First-principles data

Formula & Symmetry & Case & Functional & Result \\
\hline
Ca$_{4}$AsS$_{2}$Cl & I4/mmm & - & DFT (LDA) & shear modulus (Hill average) 38.88 GPa; Young's modulus (Hill average) 94.65 GPa; elastic constant C11 137.1 GPa; elastic constant C12 19.29 GPa; elastic constant C13 19.35 GPa; elastic constant C33 113.5 GPa \\
trigonal barium disilicide & P$\bar{3}$m1 & uniaxial strain ∥ [0001]: +2.4%, transverse dimensions constant & DFT-r2SCAN & mean distance to the nearest neighbour 2.751 Å; shortest distance from Ba to its first shell of neighbours 3.344 Å; longest distance from Ba to its first shell of neighbours 3.344 Å \\